First-principles data

HSE06 on r2SCAN geometries run on Mo-substituted α-Ga₂O₃ (R-3c) ([Mo] = 2.6×10²¹ cm⁻³, 6.25% of Ga sites), periodic array of neutral dopants, at the undoped r2SCAN lattice, no spin-orbit coupling (remark: not checked against measurements) finished: share of the conduction band edge on Mo = 1.1 %, spin splitting of the conduction band edge (minority minus majority) = 0.046 eV